First-principles data

compound  case  theory  remark  result
amorphous Si3N4 with 4.3 NH2 and 4.3 NH per nm²  reaction N-H* + WOCl4 → N-WOCl3* + HCl, 1.16 nm² cell, gas at 10 Pa  transition-state theory on optB88-vdW//r2SCAN+rVV10  r2SCAN+rVV10 missed its lab check on sticking probabilities; includes a surface proton's move; its edge-sharing tetrahedra may be unusually reactive; one patch of a glass that a learned potential made; the saddle may be that of another motion; the slab has a lower form  lg(r_net / s⁻¹) per site, competing pathways excluded, T = 150 °C 0.6; lg(r_net / s⁻¹) per site, competing pathways excluded, T = 250 °C 3.5; lg(r_net / s⁻¹) per site, competing pathways excluded, T = 350 °C 4.0; lg(r_net / s⁻¹) per site, competing pathways excluded, T = 450 °C 4.0
Ti-site-substituted SrTiO₃ in the perovskite structure (1 Zr per 4 f.u.)  (110) film clamped to the lattice of SrRuO3, space group P1  r2SCAN+rVV10  not checked against measurements; for one orientation of the dopants  mean bond distance around Sr 2.711 Å; shortest Sr–X bond (X = any bonded atom) 2.520 Å; effective number of neighbours coordinating strontium 10.4; largest strontium shift from the ideal position 0.11 Å; mean bond distance around Zr 2.058 Å; shortest Zr–X bond (X = any bonded atom) 2.036 Å